DFT results

Cd$_{3}$MgS$_{6}$Zn$_{2}$ [P31m] | HSE06 | theoretical minimum vertical band gap: 2.724 eV
B$_{6}$La$_{2}$Y [R$\bar{3}$m] | r2SCAN | E$_{form}$: -0.3 eV/atom
NiAsS [P213], neutral S vacancy, 24-atom cell | BEEF-vdW | DOS within ~0.4 eV of E$_{F}$: 0.500 states/eV per atom
AuLaPdSn$_{2}$(100) surface [P4/nmm], 6.9 Å thick | PBEsol | work function Φ: 4.1 eV
B$_{4}$Co$_{4}$Fe$_{3}$Ni [Amm2] | mBEEF | DOS within ~0.4 eV of E$_{F}$: 0.559 states/eV per atom | DOS spin polarization near E$_{F}$: -52.99 % | largest local spin magnetic moment μ$_{spin}$: 2.518 Bohr magnetons
ordered ZnW$_{0.5}$Mo$_{0.5}$N$_{2}$(11$\bar{2}$0) surface [P$\bar{6}$m2], 4.3 Å thick | r2SCAN+SOC | work function Φ: 4.1 eV
Ir$_{2}$ZnZr [Fm$\bar{3}$m], Au substitutional on Ir (AuIr), 1 in every 16 substituted | r2SCAN | a-axis length: 6.321 angstrom | average of the 8 shortest interatomic distances from the doping site: 2.766 angstrom | change in average atomic volume: 0.885 %
Ba3SiO [Pnma] | HSE06 | V/N: 31 Å³ per atom
ordered Sc$_{2}$Te$_{1.75}$Se$_{1.25}$ [P1] | HSEsol (remark: doubtful: it includes the strain energy of another functional's geometry) | ΔE$_{mix}$ vs. Fddd Sc$_{2}$Te$_{3}$ and Fddd Sc$_{2}$Se$_{3}$: 22.92 meV per atom
HfZrTi2N4 [P4mm], Pb substituting for Ti (site 2 of 2), 1 in 8 | PBEsol | substitution energy: 7.7 eV
NbSn2S6, neutral Sn vacancy in a sheet, 36-atom cell, from the pure elements | PBEsol | defect formation energy: 3.8 eV
magnesium orthogermanate [Fd$\bar{3}$m] | B1WC | theoretical widest band gap in the vicinity of the Fermi level: 4.924 eV | theoretical E$_{LUMO}$ − E$_{HOMO}$: 4.924 eV; vs experiment: Mg2GeO4 (spinel, Fd-3m): optical gap 5.1 eV (film, spectroscopic ellipsometry)